Simulation summary

When MnFeNi6 intermetallic [P4/mmm] is calculated with PBEsol, the net magnetization is 1.24 Bohr magnetons per atom.